Simulation summary

Compound  Space group  Case  Theory  Remark  Result
NaSbO3  Pm-3m  -  DFT (PBE)  doubtful  electronic density of states near the Fermi level (within about 0.2 eV) 0.087 states/eV per atom
GeSiO4  Cmmm  (001)-plane biaxial strain: -1%  rigid-ion Morse (force field)  -  volume per atom 9 Å3/atom
Si8Ge7C  F-43m  -  DFT (PBEsol)  -  formation energy from the elements 0.2 eV atom⁻¹
Mn2NiGaN  P4/mmm  -  DFT-LDA  -  electronic density of states near the Fermi level (within about 0.2 eV) 0.587 states/eV per atom; spin polarisation of the electronic states near the Fermi level -6.42 %; largest local magnetic moment (spin contribution) 1.263 μB
VSnTe4  P2/m  sheared by +1.5% between the [100] and [010] axes  rVV10  -  net spin moment 0.0 Bohr magnetons per atom
GeBi2Te4  -  sheet  DFT (PBEsol)  -  lowest optical phonon frequency at Γ (imaginary shown as negative) 31.68 cm^-1
SnGe3HfSiP8  Pm  -  DFT (PBE)  -  volume per atom 24 Å3/atom
YInGa2Al2P6  Cm  -  MACE-MPA-0 (machine-learned potential)  -  formation energy from the elements -0.5 eV atom⁻¹
CuInSn2P4  I-4  -  DFT (PBEsol)  -  theoretical minimum direct band gap 0.177 eV
BaTiO3  Amm2  under uniaxial strain of +1% in the [010] direction  DFT (PBEsol)  -  directional harmonic mean hole mass ⟨1/m_h*⟩⁻¹ 1.221 m_e; energy difference ΔE with respect to the unstrained lattice 0.732 meV atom⁻¹; uniaxial stress (+ tensile, − compressive) 2.072 GPa
LaLuF6  P2/m  -  SevenNet-l3i5 (machine-learned potential)  without LO-TO splitting  highest optical phonon frequency at Γ 448 cm^-1
SrCoNO2  P4/mmm  -  PET-OMat-S (machine-learned potential)  -  volume per atom 12 Å3/atom
KSnAsCl2  P-6m2  -  PET-OMat-S (machine-learned potential)  -  volume per atom 34 Å3/atom
Cu3VSe2S2  Cmm2  (010)-plane biaxial strain: +1.2%  DFT (PBE)  -  directional harmonic mean hole mass ⟨1/m_h*⟩⁻¹ 0.667 m_e; energy difference ΔE with respect to the unstrained lattice 1.240 meV atom⁻¹; mean in-plane normal stress in the tension-positive convention 0.881 GPa
ScInAlN3  P3m1  -  DFT (PBEsol)  -  directional harmonic mean hole mass ⟨1/m_h*⟩⁻¹ 0.698 m_e; isotropic shear modulus μ (Hill approximation) 127.2 GPa; Young's modulus (Voigt–Reuss–Hill average) 318.1 GPa; elastic stiffness c11 404.9 GPa; elastic stiffness c12 134.4 GPa
NaSbF4  R-3m  -  DFT (PBE)  without LO-TO splitting  highest optical phonon frequency at Γ 417 cm^-1